First-principles data

With HSE06, we obtain for trigonal VReBr6 (P-31m) an Eg^HSE06 of 1.34 eV. With r2SCAN+rVV10, we obtain for monoclinic BaSnP2S6 (P21) a density of 3.46 g/cm3, an energy relative to competing phases of 8 meV/atom and an atomization energy per atom of 4.03 eV atom⁻¹. Calculations on Hf2Nb3Co5 (R-3m) with r2SCAN yield a modulus of rigidity (G) of 78 GPa and a tensile modulus of 204 GPa. Calculations on monoclinic GdWO4Cl (C2/m) with r2SCAN (remark: the magnetic order is undecided) yield a max. atomic moment of 6.88 μB, a saturation magnetization of 0.00 T and an energy of the lowest non-ferromagnetic order relative to the ferromagnetic state of 0.0 meV per magnetic atom. Calculations on triclinic Mo3Si2O13 (P1) with HSE06 yield a calculated minimum direct band gap of 3.19 eV. With r2SCAN, we obtain for AuVS2 (R-3m) (no spin) a density of 7.59 g/cm3, an atomization energy per atom of 4.23 eV atom⁻¹ and an electronic density of states at the Fermi level N(EF) of 0.469 per eV per atom. Calculations on ThRu2Ge2 (I4/mmm) with r2SCAN yield a modulus of rigidity (G) of 78 GPa and a tensile modulus of 203 GPa. With r2SCAN+rVV10, we obtain for monoclinic Tl2ZnF8 (C2/m) a net spin moment of 0.0 μ_B/atom.